DFT results

r²SCAN with HSE06 band edges run on CaSnO3 in Pnma, Li on Ca's site finished: number of unpaired electrons per defect of charge +2 = 1, number of unpaired electrons per defect of charge +1 = 0.00, number of unpaired electrons per defect of charge 0 = 1, number of unpaired electrons per defect of charge -1 = 0.00